compound & symmetry & method & absorption cross section per unit volume of a small sphere in water from 400 to 700 nm [μm²/μm³] & absorption cross section per unit volume of a small sphere in water from 700 to 1350 nm [μm²/μm³] \\
\hline
DyMn₂ & Fd-3m & r²SCAN & 19 & 4.9 \\